DFT results

crystal & space group & system & theory & remark & result \\
\hline
a-Al$_2$O$_3$/a-In$_3$GaZn$_2$O$_8$ stack & - & O atom (bonded to 1 H at 0.98 Å, 1 Zn at 1.97 Å and 1 In at 2.14 Å; bonded to the added H; 1.7 Å into the amorphous In3GaZn2O8 from the interface) at an O vacancy with added 2 H (charge +2; 2.0 Å into the amorphous In3GaZn2O8 from the interface) in a stack & r2SCAN ΔSCF on HSE06 geometries & atoms' shifts narrowly missed their lab check; one small model of the interface; includes a wider rearrangement of the stack; the passivant doesn't stay bonded at the defect & ΔE$_B$(O 1s) relative to the same atom in the defect-free system 1.89 eV \\
wurtzite ZnO & P63mc & vacancy of O next to interstitial H, charge +1, atom: O with 4 Zn at 1.91 to 2.02 Å, 3.2 Å from the defect & PBEsol ΔSCF on r2SCAN geometries & such values missed their lab check; the H fills the vacancy & ΔE$_B$(O 1s) relative to the perfect crystal 0.56 eV \\
clean RuAl(110) surface & - & O atom (bonded to H and C, and to Ru of the surface) of intact adsorbed EtCOOH, adsorbate coverage of 1.00 per nm² & PBEsol ΔSCF on r2SCAN+rVV10 geometries & not checked against measurements & core-level O 1s binding-energy shift (relative to O bonded to H and C in gaseous EtCOOH, after adding the adsorbate-free surface's work function) -1.93 eV \\
rutile germanium oxide & - & F$_{\mathrm{O}}$–V$_{\mathrm{O}}$ complex, charge +1, atom: O with 3 Ge at 1.78 to 1.88 Å, 3.9 Å from the defect & HSE06 ΔSCF on r2SCAN geometries & such values missed their lab check & ΔE$_B$(O 1s) relative to the perfect crystal 0.80 eV \\